{"formula": "Pd10CdGaAs2", "sg": "Pmmm", "case": "(100) in-plane biaxial strain of +0.5%", "xc": "PBEsol", "density of states within about 0.4 eV of the Fermi level [states/eV per atom]": 0.333, "energy relative to the unstrained cell [meV/atom]": 0.434, "mean in-plane stress, positive in tension [GPa]": 0.940}
{"formula": "Sc6TeS4", "sg": "C2/m", "xc": "BEEF-vdW", "density of states within about 0.4 eV of the Fermi level [states/eV per atom]": 0.629}